When a (102)-oriented CaNb₂O₄ surface in Pbcm, No. 57 (top layer 2 Nb, then Ca) is calculated with DFT (r2SCAN), the out-of-plane displacement of outer niobium atoms (positive away from the slab centre) is -0.07 angstrom.
We ran DFT (r2SCAN) on a (001)-oriented surface of rhodium silicide (RhSi) in P2₁/c, No. 14 (top layer Rh, then Si) and found that its out-of-plane displacement of outer rhodium atoms (positive away from the slab centre) is -0.37 angstrom.
We ran r2SCAN+U on a (01-12)-oriented surface of barium manganate(V) (Ba₃Mn₂O₈) in R-3m, No. 166 (top layer O, then Ba) and found that its out-of-plane displacement of outer oxygen atoms (positive away from the slab centre) is 0.14 angstrom.
We ran DFT (r2SCAN) on a (10-11)-oriented Ni₃Sn₄ surface in R-3m, No. 166 (top layer Sn, then Sn and Ni) and found that its out-of-plane displacement of outer tin atoms (positive away from the slab centre) is -0.35 angstrom.
We ran DFT (r2SCAN) on a (001)-oriented AlNd₂Ni₂ surface in Immm, No. 71 (top layer Nd, then Ni₂Al) and found that its out-of-plane displacement of outer neodymium atoms (positive away from the slab centre) is -0.13 angstrom.
When the (010) surface of Ba2Zr6O13 in C2/m (ending in Ba2Zr6O13 over Ba2Zr6O13) is calculated with DFT (r2SCAN), the out-of-plane displacement of outer barium atoms (positive away from the slab centre) is -0.22 angstrom.
We ran r2SCAN+rVV10 on a (101)-oriented BiCa₂ surface in I4/mmm, No. 139 (top layer half a layer of Ca, then Ca and Bi) and found that its out-of-plane displacement of outer calcium atoms (positive away from the slab centre) is 0.23 angstrom.
When a (011)-oriented BCo₂Ta surface in P2₁/c, No. 14 (top layer Co, then B) is calculated with DFT (r2SCAN), the out-of-plane displacement of outer cobalt atoms (positive away from the slab centre) is -0.12 angstrom.